Computed values

Formula & Case & Theory & Remark & Result \\
\hline
pair of neutral Ag and Tl atoms in vacuum & lowest state found, E(AB) − E(A) − E(B) & scalar-relativistic ωB97M-V & not checked against measurements & interatomic potential energy U(r) at r = 0.9 Å 502.0 eV; interatomic potential energy U(r) at r = 1 Å 321.5 eV; interatomic potential energy U(r) at r = 1.1 Å 208.7 eV \\
pair of neutral Pd and Pb atoms in vacuum & lowest state found, E(AB) − E(A) − E(B) & scalar-relativistic CCSD(T) & not checked against measurements; lacks spin-orbit coupling, which matters here & interatomic potential energy U(r) at r = 2 Å 0.457 eV; interatomic potential energy U(r) at r = 2.2 Å -1.838 eV; interatomic potential energy U(r) at r = 2.4 Å -2.415 eV \\
pair of neutral Sc and Rb atoms in vacuum & lowest state found, E(AB) − E(A) − E(B) & scalar-relativistic CCSD(T) & not checked against measurements & interatomic potential energy U(r) at r = 0.4 Å 2662.0 eV; interatomic potential energy U(r) at r = 0.45 Å 1877.6 eV; interatomic potential energy U(r) at r = 0.5 Å 1368.3 eV; interatomic potential energy U(r) at r = 0.6 Å 793.5 eV; interatomic potential energy U(r) at r = 0.7 Å 497.5 eV; interatomic potential energy U(r) at r = 0.8 Å 321.2 eV \\
pair of neutral Be and Cl atoms in vacuum & lowest state found, E(AB) − E(A) − E(B) & scalar-relativistic MP2 & not checked against measurements & interatomic potential energy U(r) at r = 0.3 Å 770.0 eV; interatomic potential energy U(r) at r = 0.35 Å 541.2 eV; interatomic potential energy U(r) at r = 0.4 Å 388.2 eV; interatomic potential energy U(r) at r = 0.45 Å 284.5 eV; interatomic potential energy U(r) at r = 0.5 Å 213.5 eV; interatomic potential energy U(r) at r = 0.6 Å 129.1 eV \\
pair of neutral Kr and Te atoms in vacuum & lowest state found, E(AB) − E(A) − E(B) & scalar-relativistic Hartree-Fock & not checked against measurements & interatomic potential energy U(r) at r = 2.2 Å 4.001 eV; interatomic potential energy U(r) at r = 2.4 Å 2.687 eV; interatomic potential energy U(r) at r = 2.6 Å 1.900 eV; interatomic potential energy U(r) at r = 2.8 Å 1.108 eV; interatomic potential energy U(r) at r = 3 Å 0.644 eV; interatomic potential energy U(r) at r = 3.25 Å 0.324 eV \\
pair of neutral Ca and Cs atoms in vacuum & lowest state found, E(AB) − E(A) − E(B) & scalar-relativistic r²SCAN & not checked against measurements & interatomic potential energy U(r) at r = 0.25 Å 11139.8 eV; interatomic potential energy U(r) at r = 0.3 Å 7194.8 eV; interatomic potential energy U(r) at r = 0.35 Å 4862.4 eV; interatomic potential energy U(r) at r = 0.4 Å 3427.7 eV; interatomic potential energy U(r) at r = 0.45 Å 2500.7 eV; interatomic potential energy U(r) at r = 0.5 Å 1865.7 eV \\
pair of neutral Na and Co atoms in vacuum & lowest state found, E(AB) − E(A) − E(B) & scalar-relativistic CCSD(T) & not checked against measurements & interatomic potential energy U(r) at r = 0.15 Å 10116.7 eV; interatomic potential energy U(r) at r = 0.2 Å 5752.3 eV; interatomic potential energy U(r) at r = 0.25 Å 3625.2 eV; interatomic potential energy U(r) at r = 0.35 Å 1649.1 eV; interatomic potential energy U(r) at r = 0.4 Å 1132.5 eV; interatomic potential energy U(r) at r = 0.45 Å 799.7 eV \\
pair of neutral Br and Tc atoms in vacuum & lowest state found, E(AB) − E(A) − E(B) & scalar-relativistic CCSD(T) & not checked against measurements & interatomic potential energy U(r) at r = 1 Å 181.7 eV; interatomic potential energy U(r) at r = 1.1 Å 116.0 eV; interatomic potential energy U(r) at r = 1.2 Å 73.64 eV; interatomic potential energy U(r) at r = 1.3 Å 46.76 eV; interatomic potential energy U(r) at r = 1.4 Å 29.61 eV; interatomic potential energy U(r) at r = 1.5 Å 18.54 eV \\
pair of neutral F and Zr atoms in vacuum & lowest state found, E(AB) − E(A) − E(B) & scalar-relativistic CCSD(T) & not checked against measurements & interatomic potential energy U(r) at r = 1.3 Å 5.536 eV; interatomic potential energy U(r) at r = 1.4 Å 0.251 eV; interatomic potential energy U(r) at r = 1.5 Å -3.044 eV; interatomic potential energy U(r) at r = 1.6 Å -4.972 eV \\
an isolated pair of neutral W atoms & lowest electronic state found, relative to the separate atoms & scalar-relativistic ωB97M-V & not checked against measurements & interatomic potential energy U(r) at r = 1 Å 263.0 eV \\
an isolated pair of neutral H and Sr atoms & lowest electronic state found, relative to the separate atoms & scalar-relativistic ωB97M-V & not checked against measurements & interatomic potential energy U(r) at r = 0.05 Å 7320.8 eV; interatomic potential energy U(r) at r = 0.07 Å 4588.6 eV; interatomic potential energy U(r) at r = 0.1 Å 2695.7 eV; interatomic potential energy U(r) at r = 0.125 Å 1879.5 eV; interatomic potential energy U(r) at r = 0.15 Å 1367.7 eV; interatomic potential energy U(r) at r = 0.2 Å 790.5 eV \\
pair of neutral Lu and Tl atoms in vacuum & lowest state found, E(AB) − E(A) − E(B) & scalar-relativistic ωB97M-V & not checked against measurements; lacks spin-orbit coupling, which matters here & interatomic potential energy U(r) at r = 1.2 Å 133.3 eV; interatomic potential energy U(r) at r = 1.3 Å 88.61 eV; interatomic potential energy U(r) at r = 1.4 Å 59.65 eV; interatomic potential energy U(r) at r = 1.5 Å 40.28 eV; interatomic potential energy U(r) at r = 1.6 Å 27.29 eV; interatomic potential energy U(r) at r = 1.8 Å 12.40 eV \\